Computed values

With DD-RSH-CAM, we obtain for the point defect Zr<sub>As</sub> in monoclinic arsenic(III) selenide (C2/m) (4i Wyckoff site, 6 Se neighbours, mean distance 2.68 Å) (remark: less sure for a partly filled d or f shell; this method missed its lab check) a (+/-) thermodynamic transition level above the valence band edge of 0.78 eV and a (+/-) thermodynamic transition level below the conduction band edge of 0.16 eV.

Calculations on the Mo_Co defect 0.2 Å beneath the Al/Co-terminated (110) surface of CoAl with RPBE on rescaled rev-vdW-DF2 geometries (remark: the same calculation in rev-vdW-DF2 missed its lab check on pure metals) yield an E<sub>f</sub>(Mo_Co) vs. solid Mo and FM bulk Co of 1.50 eV and an energy of segregation from the corresponding site 4.1 Å deep to this site (negative if favorable) of -0.70 eV.